WMoS4, 2D sheet | DFT-PBE | electron affinity: 4.01 eV
Ti2SSe3, sheet, on the lattice of Sn2SSe3 | RPBE | electron affinity: 5.23 eV
SnSSe, 2D sheet | HSE06@PBE (remark: doubtful) | electron affinity: 4.79 eV
WS2, 2D sheet | DFT-HSE06 | electron affinity: 3.79 eV
In3GaS4, sheet | DFT-PBE (remark: doubtful) | electron affinity: 4.42 eV
WMoS2Te2, 2D sheet | DFT-HSE06 (remark: doubtful) | electron affinity: 3.15 eV
GeSe, sheet, +1.6% uniaxial strain in its plane, at right angles to a shortest lattice vector, other dimensions held | LAK (remark: doubtful) | electron affinity: 3.68 eV
PtSe2, 2D sheet | DFT-PBE | electron affinity: 4.38 eV
SnPt2Se6, 2D sheet, +0.5% in-plane biaxial strain | DFT-PBEsol | electron affinity: 4.44 eV
CrOBr, sheet, +1.5% biaxial strain in its plane | optB86b-vdW | electron affinity: 4.87 eV
CdAs2SnS6, 2D sheet, at the lattice parameters of CdP2SnS6 | DFT-r2SCAN | electron affinity: 4.46 eV
MoTe2, 2D sheet, +2.4% in-plane biaxial strain | DFT (LDA) | electron affinity: 4.22 eV
CoNiO4, 2D sheet | DFT-r2SCAN | electron affinity: 7.98 eV
GaSe, 2D sheet, +2% in-plane biaxial strain | DFT (LDA) | electron affinity: 4.27 eV
MoSSe, 2D sheet | DFT-PBE (remark: doubtful) | electron affinity: 3.72 eV
V2S3Se, 2D sheet, +2% in-plane biaxial strain | r2SCAN+rVV10 (remark: doubtful) | electron affinity: 5.64 eV
Pt3S3Te2Se, 2D sheet | DFT-PBE (remark: doubtful) | electron affinity: 3.87 eV
BiSbSeTe2, 2D sheet | DFT-PBE (remark: doubtful) | electron affinity: 4.55 eV
SnSe, 2D sheet, -2% in-plane biaxial strain | DFT-r2SCAN (remark: doubtful: it relaxed to a cell whose proportions differ from the given one's by over 8%) | electron affinity: 3.28 eV
WMoO6, 2D sheet, +1% in-plane biaxial strain | DFT-PBEsol (remark: doubtful) | electron affinity: 7.58 eV
Pt2Se3S, 2D sheet | DFT-PBEsol | electron affinity: 4.39 eV
BiSb3S6, 2D sheet, at the lattice parameters of BiSb3Se6 | DFT (LDA) (remark: doubtful) | electron affinity: 5.77 eV
PbTiCl3I3, sheet, -1.6% biaxial strain in its plane | HSEsol | electron affinity: 4.78 eV
BiI3, sheet | PBE+D3(BJ) | electron affinity: 3.80 eV
W2Se3Te, 2D sheet, +1.6% in-plane biaxial strain | DFT (LDA) (remark: doubtful) | electron affinity: 3.65 eV
Bi2Te2Se, 2D sheet | HSE06@PBE | electron affinity: 4.30 eV
WMoTe4, 2D sheet, +1.6% in-plane biaxial strain | DFT-r2SCAN | electron affinity: 4.05 eV
PbSnO2, 2D sheet | LAK (remark: doubtful) | electron affinity: 3.28 eV
ZnCl2, 2D sheet, at the lattice parameters of NiCl2 | DFT-PBE | electron affinity: 3.07 eV
GeSb2STe3, sheet | DFT-PBE (remark: doubtful) | electron affinity: 4.05 eV
In2SeS, sheet | DFT-HSE06 (remark: doubtful) | electron affinity: 4.22 eV
WSSe, 2D sheet, +0.75% in-plane biaxial strain | DFT-HSE06 (remark: doubtful) | electron affinity: 3.96 eV